DFT results

Calculations on the etch step Cl2(g) → Cl (on 1 Hf and 1 O) + Cl (on 2 Hf), with the surface's Hf-O formed, and Hf-O parted (Cl2 breaking its Cl-Cl bond) on clean (001) facet of m-HfO₂ (1.06 nm² cell) with r²SCAN+rVV10 (remark: the saddle covers only a later part of the step; the saddle may be that of another motion; the surface is metastable, as it has a lower form) yield a r‡(Cl-Cl), bond cleaved in the reaction of 3.21 Å and a lower limit of the imaginary vibrational frequency at the transition state of 71 cm-1.

Calculations on the etch step Cl2(g) → Cl (held as an anion, near the surface but with no covalent bond to it) + Cl (on the site's neighbour Si), with the surface's Si-Si parted, and Si-H formed (the first reaction of Cl2 near the Si-Si chain bond of (*Si)(*SiH)2SiH) on Si(110):H (1 H per top Si) (1.25 nm² cell) with r²SCAN+rVV10 yield a scissile Cl–Cl bond length in the transition-state geometry of 2.41 Å and a lower limit of the transition-state imaginary vibrational frequency of 323 cm-1.